Calculated properties

[r²SCAN] HfTiW2O8 [Cm, monoclinic]: mixing enthalpy with respect to C2/m HfWO4 and C2/m TiWO4 = 10.14 meV atom⁻¹